Calculated properties

Calculations on MoNi3As3 (space group Pmmn) with r2SCAN+rVV10 yield a formation energy per atom of -0.21 eV per atom.

With r2SCAN+rVV10, we obtain for MoSiO₅ (space group P2₁) a formation energy per atom of -2.46 eV per atom.

Calculations on C₁₆TeS₂ (space group P1) with r2SCAN+rVV10 yield a formation energy per atom of 0.03 eV per atom.

Calculations on In2SiO5 (space group Pnma) with r²SCAN yield a formation energy per atom of -2.25 eV per atom.

Calculations on K₄TiSiF₁₂ (space group P3̄m1) with r²SCAN yield a formation energy per atom of -3.47 eV per atom.

Calculations on AgBi2Te4 (space group C2/m) with r2SCAN+rVV10 yield a formation energy per atom of -0.19 eV per atom.

Calculations on AlSiO₂N (space group Cc) with r²SCAN yield a formation energy per atom of -2.35 eV per atom.

Calculations on Sr₃ScAs₃ (space group Cmcm) with r²SCAN yield a formation energy per atom of -1.39 eV per atom.

With r2SCAN+rVV10, we obtain for SiTe₃ (space group P3₂) (non-spin-polarized) a formation energy per atom of -0.04 eV per atom.

With r2SCAN+rVV10, we obtain for Ga2C2ON4 (space group R-3) a formation energy per atom of -0.37 eV per atom.

Calculations on Co2Pd3 (space group P4132) with r²SCAN yield a formation energy per atom of 0.01 eV per atom.

With r2SCAN+U, we obtain for Ba₂ZrMoO₆ (space group I4/mmm) a formation energy per atom of -3.16 eV per atom.

With r²SCAN, we obtain for TiGa₂Sn₂ (space group Fmmm) a formation energy per atom of -0.16 eV per atom.

With r²SCAN, we obtain for Gd₂Mg₂O₅ (space group P3̄m1) a formation energy per atom of -3.31 eV per atom.

Calculations on Na2La2Sb2O (space group I4/mmm) with r²SCAN yield a formation energy per atom of -1.51 eV per atom.

With r2SCAN+rVV10, we obtain for BiPtS₃ (space group P3) a formation energy per atom of -0.39 eV per atom.

With r²SCAN, we obtain for Nb₂HgZn₂Al₂Si₂ (space group P1̄) a formation energy per atom of -0.25 eV per atom.

Calculations on Ba₃MoS₆ (space group Pbcn) with r²SCAN yield a formation energy per atom of -1.62 eV per atom.

With r²SCAN, we obtain for GaNbWO₆ (space group P2₁) a formation energy per atom of -2.38 eV per atom.

Calculations on In₄Si (space group P2₁/m) with r²SCAN yield a formation energy per atom of 0.00 eV per atom.

With r²SCAN, we obtain for Ni₃Ge₂ (space group R3̄m) a formation energy per atom of -0.26 eV per atom.

Calculations on GaGeTe (gallium germanium telluride) (space group R3̄m) with r2SCAN+rVV10 yield a formation energy per atom of -0.28 eV per atom.

With r²SCAN, we obtain for TaReB (space group Pmma) a formation energy per atom of -0.63 eV per atom.

With r²SCAN, we obtain for Rh₃O₄F (space group Cm) a formation energy per atom of -0.86 eV per atom.

Calculations on delafossite copper tantalum nitride (non-spin-polarized) with r²SCAN yield a formation energy per atom of -0.70 eV per atom.

Calculations on Zr₄PtSi₄ (space group Amm2) with r²SCAN yield a formation energy per atom of -1.06 eV per atom.

Calculations on BaV6O16 (space group P-1) with r2SCAN+U yield a formation energy per atom of -2.43 eV per atom.

Calculations on Sr₂NiN₂ (space group I4/mmm) with r²SCAN yield a formation energy per atom of -0.73 eV per atom.

With r²SCAN, we obtain for La3Ru2In3 (space group C2/m) a formation energy per atom of -0.55 eV per atom.

Calculations on CrThS₃ (space group Pnma) with r2SCAN+rVV10 yield a formation energy per atom of -1.77 eV per atom.

Calculations on NiW₂O₆ (space group P1) with r2SCAN+U yield a formation energy per atom of -1.84 eV per atom.

With r2SCAN+rVV10, we obtain for NiAu2As2 (space group P-1) a formation energy per atom of -0.15 eV per atom.